Computed values

Task: estimate the r2SCAN+rVV10 result for benzene adsorbed on bare α-Al2O3(0001) (molecularly adsorbed at 0.73 per nm²).
Answer: surface preparation energy (distortion to the adsorption geometry) 0.27 eV, adsorbate distortion energy 0.02 eV, interaction energy of the strained adsorbate and surface in the distortion/interaction analysis -1.30 eV and nonlocal vdW term of the adsorption energy -0.38 eV

Q: What does r2SCAN+rVV10 give for CF2 on fluorinated β-Ga2O3(010) (2.9 terminal F and 8.7 bridging F per nm²) (molecularly adsorbed at 0.73 per nm²) (remark: the surface is metastable, as it has a lower form; a bond of the surface opens)?
A: The surface preparation energy (distortion to the adsorption geometry) is 1.99 eV, the adsorbate distortion energy is 0.06 eV, the interaction energy of the strained adsorbate and surface in the distortion/interaction analysis is -3.93 eV, the nonlocal vdW term of the adsorption energy is -0.18 eV, the ZPE change on adsorption is 0.12 eV and the largest harmonic wavenumber of the adsorbed species is 1211 cm⁻¹.